Computed values

crystal & symmetry & functional & remark & K$_{0}$ [GPa] \\
\hline
CsPN2 & Fd-3m & PET-OMat-S (machine-learned potential) & - & 167 \\
Al$_{4}$SSe$_{3}$ & Cm & HSE06+D3(BJ) & - & 37 \\
Al$_{2}$Ba$_{2}$Se$_{5}$ & P$\bar{3}$m1 & optB88-vdW & - & 40 \\
CuGeHfSi & P4/nmm & DFT-PBEsol & - & 139 \\
Al$_{3}$AsP$_{2}$ & Imm2 & DFT-PBEsol & - & 82 \\
IrAl7 & Cmmm & DFT-r2SCAN & - & 129 \\
Au$_{2}$BaMgZn & I$\bar{4}$m2 & DFT-PBEsol & - & 59 \\
InS$_{2}$Sc & R$\bar{3}$m & WC & - & 58 \\
LiBa2AgP2 & P-6m2 & PET-MAD-S 1.6 (machine-learned potential) & - & 47 \\
Cd2Si2AsSb3 & C2 & DFT-PBEsol & - & 55 \\
Co$_{2}$Cu$_{7}$Fe & Pm & EAM (force field) & - & 137 \\
CrLu$_{2}$O$_{6}$ & I$\bar{4}$2m & PET-MAD-S 1.6 (machine-learned potential) & - & 136 \\
KNaS & P6$_{3}$/mmc & DFT (LDA) & doubtful: it relaxed to a cell whose proportions differ from the given one's by over 8% & 26 \\
CuSbSn & F$\bar{4}$3m & DFT (LDA) & - & 82 \\
Bi$_{2}$Ge$_{2}$Se$_{3}$Te$_{3}$ & Cm & rVV10 & - & 26 \\
AsPdRh & P4/nmm & HISS & - & 177 \\
Cl$_{6}$LiNaSr$_{2}$ & R3 & PET-OMAD-S (machine-learned potential) & - & 21 \\
Cs2SrCdBr6 & Fm-3m & PET-MAD-S 1.6 (machine-learned potential) & - & 22 \\
La$_{3}$RuSb & Pm$\bar{3}$m & DFT-PBEsol & - & 60 \\
BiI$_{6}$Li$_{2}$Na & R3 & PET-OMat-S (machine-learned potential) & - & 15 \\
H-BLaO$_{3}$ & P2$_{1}$/m & DFT-r2SCAN & - & 111 \\
Mn3PtC & P-4m2 & DFT-r2SCAN & - & 145 \\
As$_{4}$CdHgSr$_{4}$ & Cm & PET-MAD-S 1.6 (machine-learned potential) & - & 40 \\
Sc$_{3}$SeTe$_{2}$ & Immm & DFT-HSE06 & - & 71 \\